HISS run on RuSrBa2Se6 (R-3) finished: total magnetic moment per atom = 0.40 Bohr magnetons per atom
BLYP run on Pd7Co (Fm-3m) (remark: doubtful) finished: total magnetic moment per atom = 0.47 Bohr magnetons per atom